{"formula": "RbAlBiH", "sg": "P3m1", "xc": "MACE-MPA-0 (machine-learned potential)", "formation energy [eV per atom]": -0.26}
{"formula": "C10H4Bi2S2", "sg": "P21/c", "xc": "HSE06+D3(BJ)", "remark": "doubtful: it includes the strain energy of another functional's geometry", "formation energy [eV per atom]": 0.43}
{"formula": "CrCoSb", "sg": "Pnma", "xc": "PET-OMat-S (machine-learned potential)", "remark": "doubtful: it relaxed to a cell whose proportions differ from the given one's by over 8%", "formation energy [eV per atom]": 0.24}
{"formula": "Ir3TaO8", "sg": "R-3", "xc": "GGA-PBEsol", "formation energy [eV per atom]": -1.30}
{"formula": "NiPt2Co3Mo2", "sg": "I-4m2", "xc": "r2SCAN meta-GGA", "remark": "doubtful", "formation energy [eV per atom]": -0.02}
{"formula": "SnInNb6", "sg": "Pm-3", "xc": "SevenNet-l3i5 (machine-learned potential)", "formation energy [eV per atom]": -0.09}
{"formula": "tantalum(IV) telluride", "sg": "Pa-3", "xc": "PET-MAD-S 1.6 (machine-learned potential)", "remark": "doubtful: it includes the strain energy of another functional's geometry", "formation energy [eV per atom]": -0.02}
{"formula": "C2N2Se", "sg": "Cmce", "xc": "rVV10", "formation energy [eV per atom]": 0.60}
{"formula": "Al2Cd3O6", "sg": "R3m", "xc": "r2SCAN meta-GGA", "formation energy [eV per atom]": -1.94}
{"formula": "CdCs2Te2", "sg": "Ibam", "xc": "DFT-LDA", "remark": "doubtful: it includes the strain energy of another functional's geometry", "formation energy [eV per atom]": -0.95}
{"formula": "ZnCo2W", "sg": "P4/mmm", "xc": "PET-OMat-S (machine-learned potential)", "formation energy [eV per atom]": -0.03}
{"formula": "Fe4IrCoGe2", "sg": "P-4m2", "xc": "HSE06 hybrid DFT", "remark": "doubtful: it includes the strain energy of another functional's geometry", "formation energy [eV per atom]": -0.17}
{"formula": "Al2NiCuRh2", "sg": "Cmcm", "xc": "DFT-LDA", "remark": "doubtful: it includes the strain energy of another functional's geometry", "formation energy [eV per atom]": -0.24}
{"formula": "HfTa3V4", "sg": "P4/mmm", "xc": "BLYP", "remark": "doubtful: it includes the strain energy of another functional's geometry", "formation energy [eV per atom]": 0.08}
{"formula": "Nb2Mo2Cr6CoNi", "sg": "P2/m", "xc": "GGA-PBEsol", "formation energy [eV per atom]": -0.02}
{"formula": "Al5Cu2NiCo2", "sg": "Cm", "xc": "HSE06 hybrid DFT", "formation energy [eV per atom]": -0.28}
{"formula": "GaCdIr2", "sg": "Fm-3m", "xc": "GGA-PBEsol", "formation energy [eV per atom]": -0.04}
{"formula": "GaNa2BO4", "sg": "I-4", "xc": "RPA@r2SCAN", "remark": "doubtful: it includes the strain energy of another functional's geometry", "formation energy [eV per atom]": -2.25}
{"formula": "AlRh2Nb", "sg": "Fm-3m", "xc": "PET-OMAD-S (machine-learned potential)", "formation energy [eV per atom]": -0.65}
{"formula": "CdLiLaAs2", "sg": "P3m1", "xc": "GGA-PBEsol", "formation energy [eV per atom]": -0.90}
{"formula": "Ni12PtSn3", "sg": "P4/mmm", "xc": "r2SCAN meta-GGA", "remark": "doubtful: it includes the strain energy of another functional's geometry", "formation energy [eV per atom]": -0.10}
{"formula": "Au5Hf3", "sg": "P4/mmm", "xc": "WC", "remark": "doubtful: it includes the strain energy of another functional's geometry", "formation energy [eV per atom]": -0.59}
{"formula": "ordered CdSnSe1.75Te0.25", "sg": "Pmm2", "xc": "DFT-LDA", "remark": "doubtful: it includes the strain energy of another functional's geometry", "formation energy [eV per atom]": -0.27}
{"formula": "Cu7Pd3", "sg": "C2/m", "xc": "HSE06 hybrid DFT", "formation energy [eV per atom]": -0.17}
{"formula": "ordered Y3Sc0.5Ga0.5N4", "sg": "P2/m", "xc": "SevenNet-l3i5 (machine-learned potential)", "formation energy [eV per atom]": -1.49}
{"formula": "WLaO4", "sg": "Cmmm", "xc": "r2SCAN meta-GGA", "formation energy [eV per atom]": -2.69}
{"formula": "SnMg2Te3", "sg": "P-3m1", "xc": "SCAN", "remark": "doubtful: it includes the strain energy of another functional's geometry", "formation energy [eV per atom]": -0.65}
{"formula": "Hf2ZrSe6", "sg": "R-3", "xc": "rMS-RPBEl", "remark": "doubtful: it includes the strain energy of another functional's geometry", "formation energy [eV per atom]": -1.30}
{"formula": "molybdenum monocarbide", "sg": "P63/mmc", "xc": "MACE-MPA-0 (machine-learned potential)", "formation energy [eV per atom]": 0.17, "measured": "MoC (phase not stated): formation enthalpy = -28.5 kJ/mol, or -0.148 eV/atom (298.15 K)"}
{"formula": "In4NiPd", "sg": "P4/mmm", "xc": "r2SCAN meta-GGA", "formation energy [eV per atom]": -0.33}
{"formula": "Zn6S3SeTe2", "sg": "Cm", "xc": "PET-MAD-S 1.6 (machine-learned potential)", "formation energy [eV per atom]": -0.79}
{"formula": "Sb2Al5P4As3", "sg": "R3m", "xc": "TPSS", "remark": "doubtful: it includes the strain energy of another functional's geometry", "formation energy [eV per atom]": -0.24}